Simulation summary

With PBEsol, we obtain for hexagonal AgCu (space group P-6m2, no. 187) (same cell size and shape as PdAg) a resistivity at 300 K of 4.9 μΩ cm.
Calculations on cubic GaRhFeZr (space group F-43m, no. 216) (-0.75% equibiaxial strain in (001)) with PBEsol yield a lowest optical phonon at the zone centre (negative if imaginary) of 191.3 cm⁻¹.